Simulation summary

According to HSE06 on r2SCAN geometries, an In atom (neighbours O at 2.05, 2.14, 2.15 and 2.44 Å; H at 1.81 Å; nearest metal Zn at 3.11 Å; 1.81 Å from the defect) at an O vacancy holding one H (charge 0; as H on metal; the missing O was bonded to 2 In and 1 Zn; nearest metals In at 1.9 Å, In at 2.2 Å, Zn at 2.4 Å, Ga at 3.4 Å and Ga at 3.6 Å) in amorphous InGaZnO$_4$ (remark: not checked against measurements; a learned potential made the glass; it may ionize in a larger cell; this method's Ga and In couplings were 30 to 70% too small in two measured radicals; the isotropic part lacks core polarization; this form is never the stable one in HSE06) has an isotropic hyperfine interaction with the indium-115 nucleus of 1437 MHz, an A$_{min}$(¹¹⁵In) (hyperfine principal value of smallest magnitude) of 1399 MHz, a ¹¹⁵In HFCC (intermediate-magnitude principal component) of 1400 MHz and a largest-magnitude principal value of the ¹¹⁵In hyperfine tensor of 1514 MHz. At the DFT-r2SCAN level, phosphorus substituting for silicon complexed with the oxygen vacancy in low quartz (silicon dioxide) (q = -1) (remark: such values missed their lab check) shows an O 1s initial-state CLS (binding-energy scale, perfect-crystal reference) of one atom at a distance of 3.5 Å from the defect centre of -0.68 eV, an initial-state E$_B$(defective) − E$_B$(pristine) for O 1s, averaged over 2 atoms 3.6 Å from the defect center of -0.60 eV, an O 1s initial-state CLS (binding-energy scale, perfect-crystal reference) of one atom at a distance of 3.7 Å from the defect centre of -0.68 eV, an O 1s initial-state CLS (binding-energy scale, perfect-crystal reference) of one atom at a distance of 3.9 Å from the defect centre of -0.62 eV and an O 1s initial-state CLS (binding-energy scale, perfect-crystal reference) of one atom at a distance of 4.8 Å from the defect centre of -0.99 eV. According to DFT-HSE06, carbon substituting for oxygen in monoclinic hafnium dioxide (O site with 4 Hf ligands, mean bond length 2.20 Å, net spin moment 1 μB when the charge is +1 and 0 μB when it is 0, metastable geometry at charge +1) (remark: one charge is never the lowest (negative U); the host also self-traps holes; such values missed their lab check) has a full width at half maximum of the emission band at 0 K for hole capture at charge 0 of 0.53 eV.